Simulation summary

compound & symmetry & case & functional & remark & result \\
\hline
titanium tantalum oxide (TiTaO4) & I4_1/a, no. 88 & at 20 GPa & MACE-MPA-0 (machine-learned potential) & - & average volume per atom 9.6 A^3/atom \\
ordered Cs0.5Rb0.5LiCdTe2 & C222, no. 21 & - & r2SCAN & - & average volume per atom 33.6 A^3/atom \\
intermetallic FePd8 & I4/mmm, no. 139 & on the lattice of FeCo8 & SOGGA & - & total magnetic moment per atom 0.52 Bohr magnetons per atom \\
C6H2B2Cl2Se4 & P-1, no. 2 & -1% biaxial strain in the (001) plane & rVV10 & - & energy relative to the unstrained structure 0.126 meV/atom; average of the two in-plane principal stresses (tension taken as positive) -0.115 GPa \\
ordered In0.8Al0.2P0.8As0.2 & R3m, no. 160 & +2% biaxial strain in the (11-20) plane & PBEsol & - & average volume per atom 25.5 A^3/atom \\
TiSnS2Se2 & C2/m, no. 12 & - & r2SCAN & - & DOS within ~0.2 eV of EF 0.182 states/eV per atom \\
barium bismuth indium sulfide (Ba2BiInS5) & Cmc2_1, no. 36 & - & GAM & doubtful: it includes the strain energy of another functional's geometry & E_form -1.08 eV atom⁻¹ \\
gold tin antimonide (AuSnSb) & P2_13, no. 198 & +3% biaxial strain in the (001) plane & MS1 & - & DOS within ~0.4 eV of EF 0.429 states/eV per atom \\
intermetallic Fe4MnGa5 & P4/mmm, no. 123 & - & rev-vdW-DF2 & - & total magnetic moment per atom 0.42 Bohr magnetons per atom \\
TaNb5W4Al2 & I4mm & - & r2SCAN & - & E_form -0.13 eV atom⁻¹ \\
Hf4CO & I4_1md, no. 109 & - & PBEsol & - & average volume per atom 15.4 A^3/atom \\
LaZnPb & P63mc & - & rMS-RPBEl & - & DOS within ~0.2 eV of EF 0.639 states/eV per atom \\
Pd4In3Sn2Sb & P3m1 & - & PET-OMat-S (machine-learned potential) & - & average volume per atom 22.1 A^3/atom \\
potassium tin arsenide (KSnAs) & P6_3mc, no. 186 & - & PET-MAD-S 1.6 (machine-learned potential) & - & E_form -0.51 eV atom⁻¹ \\
aluminum copper silver oxide (Al2CuAgO4) & P-6m2, no. 187 & - & PBEsol & - & bulk modulus B0 176 GPa \\
La3B2C2N2 & C2/m, no. 12 & - & r2SCAN & - & lattice parameter a 13.03 Å; lattice constant b 3.806 Å; c 6.680 Å; density 5.690 g/cc; mean nearest-neighbour distance 1.802 Å; interaxial angle β in the conventional cell 120.2 deg \\
Cr2Ir & C2/m & - & PET-OMat-S (machine-learned potential) & - & min. optical phonon freq. at Γ (imag. as negative) 99.05 cm^-1 \\
ReW2S2Se4 & P3m1, no. 156 & - & rev-vdW-DF2 & - & DOS within ~0.2 eV of EF 0.310 states/eV per atom \\
intermetallic HfZr2Ag & P4/mmm, no. 123 & -2% biaxial strain in the (110) plane & r2SCAN & - & average volume per atom 21.0 A^3/atom \\
C4O2Se4 & P2_1/c, no. 14 & +0.75% biaxial strain in the (010) plane & r2SCAN+D4 & - & directionally averaged hole effective mass (harmonic mean) 3.210 mₑ; energy relative to the unstrained structure 0.257 meV/atom; average of the two in-plane principal stresses (tension taken as positive) 0.282 GPa \\
intermetallic Y2AuCu & Pmc2_1, no. 26 & - & PET-MAD-S 1.6 (machine-learned potential) & - & min. optical phonon freq. at Γ (imag. as negative) 59.41 cm^-1 \\
Cs3Rb2CuBiSb & R3m, no. 160 & - & GLLB-SC & - & me* 0.22 mₑ \\
sodium manganese arsenide (NaMnAs) & P4/nmm, no. 129 & at 4.5 GPa & PBEsol & - & transverse elastic wave velocity in the polycrystal 2.602 km/s; θD from the mean sound velocity 342.2 K \\
scandium cesium selenide (ScCsSe2) & R-3m, no. 166 & - & PET-OMat-S (machine-learned potential) & - & E_form -1.57 eV atom⁻¹ \\
intermetallic Mn3PtNi2 & Pmma, no. 51 & - & rSCAN & doubtful: it includes the strain energy of another functional's geometry & E_form -0.39 eV atom⁻¹ \\
intermetallic Ti2V3Cu & R-3m, no. 166 & - & r2SCAN & - & DOS within ~0.2 eV of EF 1.066 states/eV per atom; Hill-averaged shear modulus GH 71.52 GPa; Young's modulus E in the Hill approximation 187.0 GPa; elastic stiffness c11 242.0 GPa; elastic stiffness c12 126.3 GPa; elastic stiffness c13 104.0 GPa \\
TaPt2S4Te2 & C2/m, no. 12 & +3% biaxial strain in the (001) plane & HSE06 & - & computed band gap 0.00 eV \\
barium yttrium sodium selenide (BaYNaSe3) & Cmcm, no. 63 & on the lattice of BaYAgSe3 & HSE06 & - & computed direct gap Eg,dir 2.548 eV \\
PbGe4S2Te3 & Cm, no. 8 & - & HSE06 & doubtful & computed band gap 0.55 eV \\
Co8Ru & I4/mmm & - & MACE-MPA-0 (machine-learned potential) & - & Hill-averaged shear modulus GH 106.4 GPa; Young's modulus E in the Hill approximation 271.3 GPa; elastic stiffness c11 366.7 GPa; elastic stiffness c12 84.39 GPa; elastic stiffness c13 154.0 GPa; elastic stiffness c33 295.2 GPa \\
YInOSe2 & P4/nmm & - & MACE-MPA-0 (machine-learned potential) & - & Hill-averaged shear modulus GH 30.96 GPa; Young's modulus E in the Hill approximation 80.52 GPa; VRH Poisson's ratio 0.301; longitudinal wave speed cL in a polycrystal 4.362 km/s; transverse elastic wave velocity in the polycrystal 2.329 km/s; θD from the mean sound velocity 276.5 K \\
barium iron tantalate & Fm-3m, no. 225 & spins 120° spiral & LDA+U & - & highest spin magnetic moment among all atomic sites 4.336 μB; energy difference E − E(ferromagnetic start) -10.96 meV per Fe atom \\